Computed values

compound  symmetry  experiment  theory  remark  result
intermetallic SrMgRhZn  R3m  -  DFT (r2SCAN)  -  imaginary part of the interband dielectric function at 3 eV 5.8; imaginary part of the interband dielectric function at 5 eV 2.1
manganese zinc carbide Mn$_3$ZnC  Pm-3m  saturation moment per atom = 0.6 μB (perovskite)  r²SCAN + spin-orbit coupling  -  spin-only saturation magnetization μ₀M_s 1.84 T
intermetallic TaFe$_4$Cu  F-43m  -  DFT (r2SCAN)  -  average net Bader charge per Ta atom 1.10 e; average net Bader charge per Fe atom -0.23 e; average net Bader charge per Cu atom -0.17 e
NbNi5Pt6  Cmmm  -  r²SCAN + spin-orbit coupling  -  MAE per unit volume 1.65 MJ/m³; E$_{MAE}$ 0.34 meV per magnetic atom; anisotropy field B$_a$ 13 T; κ (magnetic hardness) 4.46; upper limit of the energy product 21 kJ/m³; spin-only saturation magnetization μ₀M_s 0.32 T
molybdenum germanide Mo$_5$Ge$_3$  I4/mcm  -  DFT (r2SCAN)  -  imaginary part of the interband dielectric function at 3 eV 21; imaginary part of the interband dielectric function at 5 eV 12
barium zinc bismuth arsenide BaZnBiAs  I4/mmm  -  r²SCAN+rVV10  -  N(E$_F$) 0.12 per eV per atom
K2PmTbSe4  P2/m  -  hybrid DFT (HSE06)  4f levels left out  calculated minimum direct band gap 2.64 eV
intermetallic NiIrSn$_4$  P4/mmm  -  DFT (r2SCAN)  -  plasma frequency ω$_p$ 5.05 eV; √⟨v_F²⟩ 8.48 ×10⁵ m/s; product of resistivity and mean free path 17.6 ×10⁻¹⁶ Ω m²; ω$_p$,min 4.63 eV; maximum plasma frequency 5.25 eV; ρ × λ (best axis) 16.1 ×10⁻¹⁶ Ω m²
BaBr$_2$·2H$_2$O  C2/c  -  DFT (r2SCAN)  -  electric field gradient (EFG) V$_{zz}$ at barium nuclei 8.93 ×10²¹ V/m²; Ba quadrupolar asymmetry parameter η$_Q$ 0.71; Ba quadrupolar coupling constant C$_Q$ (absolute value) 51.0 MHz; highest NQR transition frequency for Ba 27.6 MHz; electric field gradient (EFG) V$_{zz}$ at oxygen nuclei -13.6 ×10²¹ V/m²; O quadrupolar asymmetry parameter η$_Q$ 0.80
Y3Se2S  Immm  -  DFT (r2SCAN)  -  cell volume per atom 23.0 Å³ per atom
intermetallic Y$_3$Cu$_4$Ga$_2$  C2/m  -  DFT (r2SCAN)  -  4d orbital population per Y atom (occupied states) 2.1; Y 4d-band center vs. E$_F$ (occupied states) -2.20 eV; 3d orbital population per Cu atom (occupied states) 9.7; Cu 3d-band center vs. E$_F$ (occupied states) -3.15 eV; 4s orbital population per Ga atom (occupied states) 1.3; Ga 4s-band center vs. E$_F$ (occupied states) -6.44 eV
RbAsF$_6$  R-3m  -  DFT (r2SCAN)  -  r²SCAN energy gap without spin-orbit interaction 6.59 eV
lanthanum ruthenium antimonide La$_4$RuSb  P2$_1$/m  -  DFT (r2SCAN)  -  La 5d contribution to N(E$_F$) in states per eV per La atom 0.82; La 4f contribution to N(E$_F$) in states per eV per La atom 0.083; Ru 4d contribution to N(E$_F$) in states per eV per Ru atom 0.28; Sb 5s contribution to N(E$_F$) in states per eV per Sb atom 0.012; Sb 5p contribution to N(E$_F$) in states per eV per Sb atom 0.15
barium scandium chloride Ba$_2$ScCl$_7$  P2$_1$  -  r²SCAN+rVV10 shifted to the HSE06 gap  -  index of refraction at 33° to the a-axis for a wavelength of 589 nm 1.81; n (λ = 589 nm, E at 38° to c) 1.83; b-axis refractive index at 589 nm 1.83
Co2GaGe  P4/mmm  -  DFT (r2SCAN)  -  Co–Ga nearest-neighbor distance 2.48 Å; Co–Ge nearest-neighbor distance 2.48 Å
intermetallic Pd$_4$Pt$_2$Zn  C2/m  -  DFT (r2SCAN)  -  cell volume per atom 14.8 Å³ per atom
lead magnesium bromide PbMg$_3$Br$_8$  R-3m  -  r²SCAN+rVV10 shifted to the HSE06 gap  -  static refractive index n(0) 1.95; optical dielectric constant 3.79; n at 589 nm 2.00; Δn (long-wavelength limit) 0.066; birefringence Δn at 589 nm 0.074; ν$_d$ 25
tin phosphide SnP$_4$  P2$_1$/c  -  DFT (r2SCAN)  -  G-modulus 18.1 GPa; E 46.8 GPa; Poisson ratio 0.29; ρ 3.60 g/cm3; K 30.8 GPa; universal anisotropy 1.8
intermetallic YMgBi$_2$  P4/nmm  -  r²SCAN+rVV10  -  L* value 76; a* (CIELAB colour) 1; colour coordinate b* -1; chroma (C*$_{ab}$) 1
strontium technetium chloride SrTcCl$_6$  R-3  -  r²SCAN+rVV10  -  Tc–Cl nearest-neighbor distance 2.36 Å; Sr–Cl nearest-neighbor distance 2.92 Å
intermetallic Sc$_4$Ru$_2$PdCu  R-3m  -  DFT (r2SCAN)  -  Sc 3d contribution to N(E$_F$) in states per eV per Sc atom 0.43; Ru 4d contribution to N(E$_F$) in states per eV per Ru atom 0.30; Pd 4d contribution to N(E$_F$) in states per eV per Pd atom 0.14; Cu 3d contribution to N(E$_F$) in states per eV per Cu atom 0.15
rubidium nickel indium fluoride Rb$_2$Ni$_3$InF$_{12}$  R-3m  -  r²SCAN+U  -  spontaneous magnetization 0.21 T; degree of spin polarisation at the Fermi energy 100 %
intermetallic YRh$_2$Ga$_2$  I4/mmm  -  DFT (r2SCAN)  -  stiffness matrix element C$_{11}$ 180 GPa; stiffness matrix element C$_{12}$ 109 GPa; stiffness matrix element C$_{13}$ 101 GPa; stiffness matrix element C$_{33}$ 185 GPa; stiffness matrix element C$_{44}$ 41.7 GPa; stiffness matrix element C$_{66}$ 78.3 GPa
potassium chloride KCl$_5$  Cm  -  r²SCAN+rVV10  -  electron effective mass m$_e$* at 2° to [101] 1.1 m_e; effective electron mass in the b direction 8.0 m_e
lanthanum zirconium nickel boride LaZrNi$_8$B$_2$  P6/mmm  -  DFT (r2SCAN)  -  stiffness matrix element C$_{11}$ 284 GPa; stiffness matrix element C$_{12}$ 117 GPa; stiffness matrix element C$_{13}$ 119 GPa; stiffness matrix element C$_{33}$ 308 GPa; stiffness matrix element C$_{44}$ 76.2 GPa
strontium zinc aluminum silicide Sr$_2$Zn$_3$Al$_4$Si  P-4m2  -  DFT (r2SCAN)  -  N(E$_F$) 0.28 per eV per atom
GaMgO₄V  Imma, orthorhombic  -  r²SCAN+U shifted to the HSE06 gap  -  energy at which direct absorption first reaches 1 per micrometre 3.32 eV; calculated absorption onset relative to the band gap 0.29 eV; energy at which direct absorption first reaches 10 per micrometre 5.34 eV; direct contribution to the absorption coefficient at 589 nm 0.00 per μm; ideal solar cell efficiency η (thickness L = 0.5 μm, direct absorption) 1.6 %
intermetallic CaRu$_2$Al$_{10}$  Cmcm  -  DFT (r2SCAN)  -  mean atoms-in-molecules (AIM) basin volume for Ca 13.2 Å³; mean atoms-in-molecules (AIM) basin volume for Ru 37.8 Å³; mean atoms-in-molecules (AIM) basin volume for Al 12.2 Å³
ruthenium silicide RuSi$_{64}$  P-43m  -  DFT (r2SCAN)  -  energy offset ΔE to the next same-spin valence band 0.03 eV
hafnium zirconium phosphide HfZr$_2$P  Cmcm  -  DFT (r2SCAN)  -  average net Bader charge per Hf atom 0.60 e; average net Bader charge per Zr atom 0.69 e; average net Bader charge per P atom -1.98 e
bismuth fluoride BiF$_5$  I4/m  -  r²SCAN+rVV10 shifted to the HSE06 gap  -  real part of the refractive index at 589 nm with the electric field perpendicular to c 1.72; refractive index n in the crystallographic c direction at λ = 589 nm 1.59
samarium ruthenium phosphide SmRu$_2$P$_2$  I4/mmm  -  DFT (r2SCAN)  4f levels left out  calculated band gap 0.00 eV